Task: estimate the r2SCAN with hybrid band edges result for amorphous Ti₀.₇Zn₀.₃O₁.₂₄N₀.₃₁/GaN (remark: a learned potential made the glass).
Answer: valence-edge offset (hole barrier) -0.083 eV

Task: estimate the r2SCAN+rVV10 result for an YN(100) [Fm-3m]/Ba₃MgNb₂O₉(11-20) [P-3m1] stack.
Answer: W_sep 0.89 J m⁻², shortest interfacial contact distance 2.29 Å and interface dipole potential 0.03 eV

Q: What does r2SCAN+rVV10 with HSE06 band edges give for MoS₂(0001) [P6₃/mmc]/BiOF(001) [P4/nmm]?
A: The valence-band edge of MoS₂ above that of BiOF is 1.78 eV.

Q: What does r2SCAN meta-GGA give for B substituting for Ge or Si at the NiSi₀.₅Ge₀.₅(010)/Si₀.₅Ge₀.₅(001) interface (1.62×10¹⁴ atoms/cm²) (remark: the Fermi level reaches a band edge; an idealized interface; this method failed its lab check)?
A: The n-type SBH modulation by the interfacial dopant, relative to the undoped contact is 0.06 eV.

Q: What does r2SCAN+rVV10 with HSE06 band edges give for Ga₂O₃(100) [C2/m]/CaGa₄O₇(100) [C2/c]?
A: The valence-band edge of Ga₂O₃ above that of CaGa₄O₇ is -0.76 eV and the conduction-band edge of Ga₂O₃ above that of CaGa₄O₇ is -1.08 eV.

Q: What does r2SCAN+rVV10 give for a V₂AlC(0001) [P6₃/mmc]/VTc(111) [Pm-3m] stack?
A: The W_sep is 5.03 J m⁻², the shortest interfacial contact distance is 2.26 Å and the ΔΦ (V₂AlC relative to VTc) is 0.81 eV.

Q: What does r2SCAN with hybrid band edges give for amorphous Si₀.₉Ca₀.₁O₁.₉/Si (remark: a learned potential made the glass; this method failed its lab check)?
A: The conduction-edge offset (Si₀.₉Ca₀.₁O₁.₉ relative to Si) is 2.688 eV and the valence-edge offset (hole barrier) is 4.856 eV.

Task: estimate the r2SCAN+rVV10 with HSE06 band edges result for a film of YP(100) [Fm-3m] on BaAgP(10-10) [P6₃/mmc] (remark: this method failed a lab check: a barrier's change between two metals on one substrate).
Answer: electron Schottky barrier 0.78 eV and hole Schottky barrier -0.04 eV